reaction CO* → C* + O* on Al-terminated γ-TiAl(110) precovered with 13.9 N per nm², 1.37 nm² surface supercell | rev-vdW-DF2 (remark: the layer has a lower arrangement that the search missed; the saddle has no imaginary mode on a rigid slab; the surface itself rearranges; the layer rearranges into a lower form than its reference; may include a further rebuilding of the surface) | stretched C-O bond length in the TS geometry (bond breaking): 1.66 angstrom | ZPE correction to E$_a$,fwd: -0.03 eV